Formula	Case	Method	Remark	Result
amorphous InGaZnO4 of low density (5.53 g/cm³)	O vacancy holding one H (charge 0; as H on metal; the missing O was bonded to 2 In, 1 Ga and 1 Zn; nearest metals Ga at 1.8 Å, In at 2.0 Å, In at 2.5 Å, Zn at 2.6 Å and In at 3.2 Å)	LAK on r2SCAN geometries	not checked against measurements; a learned potential made the glass; this form is never the stable one in HSE06	square root of the second central moment of the full EPR spectrum due to In, Ga and H hyperfine interactions 450.9 mT; square root of the second central moment of the full EPR spectrum due to In, Ga and H hyperfine interactions without the nucleus contributing most 11.2 mT; participation ratio P of the spin distribution (~170-atom cell, whole cell = 1) 0.039
amorphous ternary oxide containing gallium and zinc in a mole ratio of 5 to 1	O vacancy holding two H (charge +1; as two H on metals; the missing O was bonded to 2 Ga and 1 Zn; nearest metals Ga at 1.8 Å, Ga at 2.2 Å, Zn at 2.3 Å, Ga at 2.9 Å and Ga at 3.2 Å)	r²SCAN	not checked against measurements; a learned potential made the glass; the structure isn't a minimum in HSE06; this form is never the stable one in HSE06	square root of the second central moment of the full EPR spectrum due to In, Ga and H hyperfine interactions 19.6 mT; square root of the second central moment of the full EPR spectrum due to In, Ga and H hyperfine interactions without the nucleus contributing most 9.7 mT; participation ratio P of the spin distribution (~170-atom cell, whole cell = 1) 0.030
amorphous ternary oxide containing gallium and zinc in a mole ratio of 1 to 2	O vacancy holding one H (charge 0; as H on metal; the missing O was bonded to 1 Ga and 3 Zn; nearest metals Ga at 2.0 Å, Zn at 2.0 Å, Zn at 2.5 Å, Zn at 2.5 Å and Zn at 2.8 Å)	r²SCAN	not checked against measurements; a learned potential made the glass; this form is never the stable one in HSE06	square root of the second central moment of the full EPR spectrum due to In, Ga and H hyperfine interactions 1.8 mT; square root of the second central moment of the full EPR spectrum due to In, Ga and H hyperfine interactions without the nucleus contributing most 0.9 mT; participation ratio P of the spin distribution (~160-atom cell, whole cell = 1) 0.041
amorphous ternary oxide containing indium and gallium in a mole ratio of 1 to 5	O vacancy with one H 3.3 Å away (charge 0; as H on metal; the missing O was bonded to 3 Ga; the metals nearest to the vacant site are Ga at 1.4 Å, Ga at 1.8 Å, Ga at 2.2 Å, Ga at 3.2 Å and Ga at 3.6 Å)	HSE06 on r2SCAN geometries	not checked against measurements; a learned potential made the glass; this form is never the stable one in HSE06	square root of the second central moment of the full EPR spectrum due to In, Ga and H hyperfine interactions 74.5 mT; square root of the second central moment of the full EPR spectrum due to In, Ga and H hyperfine interactions without the nucleus contributing most 19.1 mT; participation ratio P of the spin distribution (~180-atom cell, whole cell = 1) 0.039
amorphous 1:1:2 indium-gallium-zinc oxide	O vacancy with one H 2.2 Å away (charge 0; as H on metal; the missing O was bonded to 2 Ga and 1 Zn; the metals nearest to the vacant site are Ga at 1.9 Å, Zn at 2.5 Å, Ga at 2.7 Å, Zn at 3.1 Å and Zn at 3.2 Å)	LAK on r2SCAN geometries	not checked against measurements; a learned potential made the glass; this form is never the stable one in HSE06	square root of the second central moment of the full EPR spectrum due to In, Ga and H hyperfine interactions 85.2 mT; square root of the second central moment of the full EPR spectrum due to In, Ga and H hyperfine interactions without the nucleus contributing most 4.1 mT; participation ratio P of the spin distribution (~160-atom cell, whole cell = 1) 0.032
amorphous ternary oxide containing indium and zinc in a mole ratio of 2 to 1	O vacancy holding one H (charge 0; as H on metal; the missing O was bonded to 3 In; nearest metals In at 1.8 Å, In at 2.3 Å, In at 2.3 Å, Zn at 3.1 Å and In at 3.5 Å)	HSE06 on r2SCAN geometries	not checked against measurements; a learned potential made the glass; it may ionize in a larger cell; this form is never the stable one in HSE06	square root of the second central moment of the full EPR spectrum due to In, Ga and H hyperfine interactions 266.7 mT; square root of the second central moment of the full EPR spectrum due to In, Ga and H hyperfine interactions without the nucleus contributing most 88.8 mT; participation ratio P of the spin distribution (~170-atom cell, whole cell = 1) 0.057
amorphous ternary oxide containing gallium and zinc in a mole ratio of 2 to 1	O vacancy holding one H (charge 0; with one electron trapped on metals)	r²SCAN	not checked against measurements; a learned potential made the glass; such forms are almost never the stable ones; some sites may ionize in a larger cell; some sites aren't minima in HSE06	total In, Ga and H hyperfine broadening of the ESR signal (1σ), average of 26 sites 102.2 mT; minimum standard deviation of the full EPR spectrum due to In, Ga and H hyperfine coupling among 26 sites 42.4 mT; maximum standard deviation of the full EPR spectrum due to In, Ga and H hyperfine coupling among 26 sites 162.3 mT; 1σ dispersion across 26 sites of the root-mean-square width of the complete electron paramagnetic resonance spectrum from In, Ga and H hyperfine couplings 33.3 mT
amorphous 1:3:6 indium-gallium-zinc oxide	O vacancy holding one H (charge 0; as H on metal; the missing O was bonded to 2 Ga and 1 Zn; nearest metals Ga at 1.7 Å, Zn at 2.0 Å, Ga at 2.3 Å, Zn at 3.2 Å and Ga at 3.3 Å)	HSE06 on r2SCAN geometries	not checked against measurements; a learned potential made the glass; this form is never the stable one in HSE06	square root of the second central moment of the full EPR spectrum due to In, Ga and H hyperfine interactions 29.1 mT; square root of the second central moment of the full EPR spectrum due to In, Ga and H hyperfine interactions without the nucleus contributing most 8.7 mT; participation ratio P of the spin distribution (~150-atom cell, whole cell = 1) 0.046